Simulation summary

V4Cr5 in I4/mmm | HSEsol | calculated band gap 0.00 eV
orthorhombic Ru₅AuGa₆ in Immm, #71, (001) face, 19.1 Å film | optB88-vdW | work function 4.79 eV